CaAu2Si2 [I4/mmm] was studied in DFT (LDA), where its calculated band gap equals 0.00 eV.

Within WC, Hg3Zn3SeTe5 [P3m1] (remark: doubtful: the gap is so narrow that the bands may be crossed or inverted) is found to have a calculated band gap of 0.13 eV.

δ-NbN was studied in DFT (LDA), where its calculated band gap equals 0.00 eV. In the lab, it shows a band gap of 0 eV (δ, cubic, a metal, no gap).

Within DFT (LDA), YHfFe4 [F-43m] is found to have a calculated band gap of 0.00 eV.

InGaS2 [P-6m2] (constrained to the InGaSe2 lattice) was studied in HSE06@PBE, where its calculated band gap equals 1.18 eV.

Within HSE06@PBE, Ga2Al2SnO8 [C2/m] (+2% (001) biaxial strain) is found to have a calculated band gap of 4.32 eV.

MnCoPd3Ni3 [P-4m2] was studied in DFT (PBEsol), where its calculated band gap equals 0.00 eV.

HfPtS4 [P2/m] (-2.4% (100) biaxial strain) was studied in hybrid DFT (HSE06), where its calculated band gap equals 1.32 eV.